formula & symmetry & method & formation energy [eV/atom] \\
\hline
BiCd2BF4 & C2 & DFT-HSE06 & -1.97 \\
trirutile-type NiTa2O6 & - & r²SCAN+U & -2.79 \\